Simulation summary

* Sr4Ag (I4/m), (101) surface, 11.2 Å film: DFT (r2SCAN) average nearest-neighbor distance ⟨d_NN⟩ 3.221 Å, slab thickness d between the centres of the outermost atoms 10.59 Å, minimum atomic pair distance r_min 3.149 Å
* LaPdAuSn2 intermetallic (P2_1/m, no. 11), (010) surface plane, 9.2 Å film: DFT (r2SCAN) average nearest-neighbor distance ⟨d_NN⟩ 2.798 Å, slab thickness d between the centres of the outermost atoms 7.673 Å, minimum atomic pair distance r_min 2.592 Å